First-principles data

Task: estimate the r²SCAN result for YNi4Pd (F-43m).
Answer: E_form -0.31 eV/atom

Task: estimate the r²SCAN result for Ce2Ir5B2 (R-3m).
Answer: calculated density 15.32 g/cm3, energy above the lowest-energy combination of other phases -22 meV atom⁻¹, atomisation energy per atom 7.03 eV/atom and DOS at EF 0.57 per eV per atom

Q: What does r²SCAN give for La2MgSb4 (P4/nmm)?
A: The V/N is 29.6 Å3/atom.

Task: estimate the PBEsol, Reuss's bound at 300 K result for CaLu2O4 (Fd-3m).
Answer: Reuss lower bound on the bulk modulus at T = 300 K from GGA-PBEsol 124 GPa

Q: What does HSE06 give for GeI3 (R-3)?
A: The calculated VBM–CBM gap is 2.41 eV.

Q: What does PBEsol give for NiHg (Pm-3m)?
A: The E_form is 0.12 eV/atom.

Q: What does r2SCAN+D4 give for NbI3Br (C2/m)?
A: The calculated VBM–CBM gap is 0.93 eV.

Task: estimate the r2SCAN+rVV10 result for WOCl3 (P42/n).
Answer: calculated Eg (direct) 0.71 eV

Q: What does r²SCAN give for Ni3Os2Ir4 (P4/mmm)?
A: The magnetic moment per atom is 0.15 μB per atom.

Task: estimate the PET-OMat, by heating in classical dynamics result for MnRhPtZn (P4mm) (temperature: 1200).
Answer: lowest temperature at which the thermally averaged structure changes symmetry on heating in MD with a foundation-model potential 112 K

Q: What does r2SCAN+U+rVV10 give for RbTiCl3 (C2/m)?
A: The V/N is 26.5 Å3/atom.

Q: What does r2SCAN+U give for Na4FeI6F (F-43m)?
A: The calculated density is 3.14 g/cm3 and the energy above the lowest-energy combination of other phases is 150 meV atom⁻¹.